We ran PBEsol on a single Ta adatom on bare α-Al2O3(0001) (remark: the same calculation in r2SCAN+rVV10 missed its lab check on barriers; assumes that the spin changes freely along the path) and found that its hopping diffusion barrier in the easiest direction is 1.421 eV.
We ran rev-vdW-DF2 on the S adatom on single-layer 1T-HfS2 (remark: the same calculation in r2SCAN+rVV10 missed its lab check on barriers) and found that its hopping diffusion barrier in the easiest direction is 0.549 eV.
When an individual W adatom on Ta(110) at +1.5% (tensile) in-plane biaxial strain is calculated with RPBE (remark: not checked against measurements), the hopping diffusion barrier in the easiest direction is 0.822 eV.
We ran rev-vdW-DF2 on a single Ni adatom on uncoated InP(110) (remark: the same calculation in r2SCAN+rVV10 missed its lab check on barriers; the adatom is metastable, as it's lower once it enters or rearranges the surface; it lies within the top layers, so is no ordinary adatom) and found that its hopping diffusion barrier in the easiest direction is 0.447 eV and its hopping diffusion barrier in the second easiest direction is 1.333 eV.
We ran HSE06//r²SCAN+rVV10 on a single Ge adatom on Si(100)-(2×1), with one Cl on each dimer atom (remark: the same calculation in r2SCAN+rVV10 missed its lab check on barriers; the adatom is metastable, as it's lower once it enters or rearranges the surface; it may sink or react before it hops; may depend on the cell and k-mesh) and found that its hopping diffusion barrier in the easiest direction is 1.021 eV.
When a Ni monomer on Rh(100) is calculated with RPBE (remark: the same calculation in r2SCAN+rVV10 missed its lab check on barriers), the hopping diffusion barrier in the easiest direction is 0.714 eV and the barrier for exchange with a surface atom is 1.184 eV.
When a Na monomer on Al(100) is calculated with RPBE (remark: the same calculation in r2SCAN+rVV10 missed its lab check on barriers), the hopping diffusion barrier in the easiest direction is 0.134 eV.